Computed values

Compound	Symmetry	Method	Result
Hf2TiIrAu2Al3	Amm2	r2SCAN	interband contribution to ε2 at 0.5 eV 38; interband contribution to ε2 at 0.75 eV 32; interband contribution to ε2 at 1 eV 34; interband contribution to ε2 at 1.25 eV 30; interband contribution to ε2 at 1.5 eV 26; interband contribution to ε2 at 2 eV 21
SnIn2Ir3Y3	Amm2, orthorhombic	r2SCAN	interband contribution to ε2 at 0.5 eV 59; interband contribution to ε2 at 0.75 eV 48; interband contribution to ε2 at 1 eV 36; interband contribution to ε2 at 1.25 eV 25; interband contribution to ε2 at 1.5 eV 21; interband contribution to ε2 at 2 eV 11
Ga2ZnAu6	C2/m, monoclinic	r2SCAN	interband contribution to ε2 at 0.5 eV 100; interband contribution to ε2 at 0.75 eV 80; interband contribution to ε2 at 1 eV 55; interband contribution to ε2 at 1.25 eV 38; interband contribution to ε2 at 1.5 eV 32; interband contribution to ε2 at 2 eV 14
Sn3CaBa4O12	Im-3m, cubic	r2SCAN	interband contribution to ε2 at 3 eV 0.10; interband contribution to ε2 at 5 eV 0.72